Simulation summary

We ran r2SCAN+rVV10 on a neutral Cu interstitial in Pb7S5SeTe (space group Cm) (42-atom cell, from the pure elements) and found that its formation energy is 1.28 eV.
When vanadium replacing Mo (site 1 of 4) in NbMo₇ (space group P4/mmm) (1 out of 28) is calculated with r²SCAN, the density of states within about 0.4 eV of the Fermi level is 0.489 states/eV per atom.
We ran HSE on a (112̄0)-oriented surface of SrCaCu₂As₂ (space group P3̄m1) (6.3-Å-thick slab) and found that its mean distance to the nearest neighbour is 2.576 Å, its distance between the film's outermost nuclei is 4.455 Å and its shortest distance between two atoms is 2.337 Å.
We ran r²SCAN on Zr replacing Nb (ZrNb) in HfNb₂C₃ (space group P3̄m1) (1 out of 8) and found that its density of states within about 0.4 eV of the Fermi level is 0.276 states/eV per atom.
When the (010) surface of Zr5CN4 (space group Immm) (6.9 Å film) is calculated with GGA-PBEsol, the work function is 2.60 eV.
We ran PET-OMat-S (machine-learned potential) on neutral antisite Zr on the In sublattice (ZrIn) in Zr₃InN₂ (space group P6₃/mmc) (36-atom supercell, referenced to the pure elements) and found that its formation energy is 0.88 eV.
We ran HSE on Se substituting for Ga in zinc-blende GaP (space group F-43m) (6.25% Se) and found that its calculated gap between filled and empty levels is 0.639 eV, its net spin moment of the cell is 1 μB and its largest spin moment on one atom is 0.321 μB.
When a (110)-oriented surface of CrTiZrN₃ (space group I4mm) (8.7-Å-thick slab) is calculated with r2SCAN+rVV10, the work function is 2.82 eV.
When InSbNb2O8 (space group C2) is calculated with MACE-MPA-0 (machine-learned potential), the formation energy is -2.20 eV per atom.
When the (100) surface of NaAg4Cl5 (space group I4/mmm) (5.8 Å film) is calculated with r²SCAN (remark: doubtful: the cells may differ in a second way, such as a distortion that only some of them made, so their differences needn't come from the stated change), the calculated smallest direct gap is 1.686 eV.
When Hg₂SiS₄ (space group I4̄) is calculated with HSE, the calculated widest gap near the Fermi level is 2.188 eV and the calculated gap between filled and empty levels is 2.188 eV.
We ran SevenNet-0 (machine-learned potential) on Sc₄Pt₂Ag (space group R3̄m) and found that its shear modulus (Hill average) is 17.51 GPa, its Young's modulus (Hill average) is 49.40 GPa, its elastic constant C11 is 120.8 GPa, its elastic constant C12 is 99.61 GPa, its elastic constant C13 is 73.49 GPa and its elastic constant C33 is 107.0 GPa.
We ran r²SCAN on a neutral O-site vacancy (VO) (6-fold site) in Ba₃Er₂O₅Cl₂ (space group I4/mmm) (simulation box of 24 atoms) (remark: doubtful: the cell isn't fully relaxed) and found that its net spin moment of the cell is 12 μB and its largest spin moment on one atom is 2.923 μB.
We ran PBEsol+D3 on a neutral Ca-site vacancy (VCa) in CaI₂ (space group R3̄m) (simulation box of 36 atoms) (remark: doubtful: the moment doesn't fit the electron count, so bands are partly filled on this k-mesh) and found that its net spin moment of the cell is 1.77 μB and its largest spin moment on one atom is 0.260 μB.
When Cs₃Li₃Fe₃AsS₅ (space group P1) (middle impurity pair) is calculated with r2SCAN+rVV10, the net spin moment of the cell is 22 μB and the largest spin moment on one atom is 3.386 μB.
When a (101)-oriented surface of V₄MoIr₅ (space group P4/mmm) (8.1-Å-thick slab) is calculated with HSE, the calculated band gap is 0.00 eV.
We ran BLYP on Te replacing Sb (TeSb) in SrCu₂SnSb₂ (space group P3̄m1) (1 out of 8) and found that its density of states within about 0.4 eV of the Fermi level is 0.227 states/eV per atom.
We ran MACE-MPA-0 (machine-learned potential) on TiNi4 (space group I4/m) and found that its bulk modulus is 170 GPa.
We ran r²SCAN on Au₃Ag (space group I4/mmm) and found that its volume is 17.5 Å³ per atom.
We ran r²SCAN on the (11-20) surface of MgCuAs (space group P3m1) (6.2 Å film) and found that its electron affinity is 4.38 eV.
When Ta substituting for Zr in HfZr2B6 (space group P6/mmm) (1 in 12) is calculated with r²SCAN, the substitution energy is 0.99 eV.
When a neutral Ta-site vacancy (VTa) in TaRuPtPd (space group Pmmm) (32-atom supercell, referenced to the pure elements) is calculated with r2SCAN+SOC (remark: doubtful: it includes the strain energy of another functional's geometry), the formation energy is 3.83 eV.
When Ti replacing Si (TiSi) (site 2 of 3) in orthorhombic BaSi₂ (1 out of 16) is calculated with AM05, the net spin moment of the cell is 2.001 μB and the largest spin moment on one atom is 1.018 μB.
We ran GGA-PBEsol on a (100)-oriented surface of MgCd₄O₅ (space group I4̄) (15.7-Å-thick slab) and found that its mean distance to the nearest neighbour is 2.060 Å, its distance between the film's outermost nuclei is 14.68 Å and its shortest distance between two atoms is 1.939 Å.